According to optB88-vdW, the titanium tin platinum sulfide TiSnPtS6 (space group P3m1, no. 156) has a volume of 20.7 Å³/atom.